Calculated properties

r2SCAN with HSE06 band edges predicts that an O vacancy in Na₃VO₄·3H₂O [R3] (at (0, 0, 0.81) on Wyckoff site 3a, growth optimized to form this defect) (remark: further charges may be stable) has a formation energy with Fermi level in mid gap of 2.21 eV.

HSE06 hybrid DFT predicts that interstitial Sb in In3AlSb4 [I-42m] has a transition level above valence band (+1/0) of 0.63 eV and a transition level below conduction band (+1/0) of 0.20 eV.

r2SCAN meta-GGA gives CeNi₄PdH₇ [F4̄3m] a band centre from the Fermi level (filled shells, Ce 4f) of -0.30 eV.

HSE06+SOC gives mobile holes (h⁺) in SiAs₄Te₇ [P3̄m1] a Seebeck coefficient at 300 K (doping 1e+21 per cm³) of 6 μV/K.

r2SCAN+rVV10 predicts that In2SnBi2 [C2/m] has a lowest plasmon of 12.04 eV and a width of hyperbolic range of 0.00 eV.

HSE06+SOC gives LaSiP₃ [P2₁/c] a undoped conductivity over relaxation time (600 K) of 4.3e-05 ×10¹⁸ per Ω m s.

r2SCAN meta-GGA predicts that Ir-193 Mossbauer data on LaIr₄In [F4̄3m] has a quadrupole splitting (Ir) of -3.04 mm/s, a field gradient Vzz (Ir) of -19.7 ×10²¹ V/m² and a field gradient's asymmetry (Ir) of 0.00.

r2SCAN meta-GGA gives Sr₈CuGa₂ [C2/m] a quadrupole coupling size (Ga) of 20.9 MHz and a highest NQR line (Ga) of 11.2 MHz.

r2SCAN meta-GGA predicts that Sr₂CaMg [Imm2] has a magnetic moment of 0.03 μB/atom.

r2SCAN meta-GGA predicts that Ti2NbCo [P4/mmm] has a universal anisotropy index of 2.7.

r2SCAN meta-GGA gives HfZrFe₂ [P4/mmm] a mean spins by Hirshfeld partitioning (Fe) of 1.17 μB.

r2SCAN meta-GGA predicts that Sr₂PtIn [Amm2] has a field gradient Vzz (Pt) of -19.2 ×10²¹ V/m² and a field gradient's asymmetry (Pt) of 0.64.

r2SCAN with HSE06's shift gives non-crystalline Sb₄₉Te₅₁ (remark: a learned potential made the glass) a refractive index at 1550 nm of 5.141.

r2SCAN meta-GGA gives Ca₂BiIrO₈ [Cmmm] a field gradient Vzz (Ir) of 12.7 ×10²¹ V/m², a field gradient's asymmetry (Ir) of 0.48, a quadrupole coupling size (Ir) of 251 MHz and a highest NQR line (Ir) of 130 MHz.

r2SCAN meta-GGA predicts that TiVSb [I4/mmm] has a best other order less best altermagnet of 6.1 meV per magnetic atom.

r2SCAN meta-GGA gives CoPtZn6 [Fmmm] a field gradient Vzz (Pt) of -8.09 ×10²¹ V/m² and a field gradient's asymmetry (Pt) of 0.03.